Computed values

- 1,2,4-triazole adsorbed on bare Cu(111), adsorbed without dissociation, 1.14/nm²: rev-vdW-DF2 min. d(N–Cu), adsorbate N to surface Cu 2.04 Å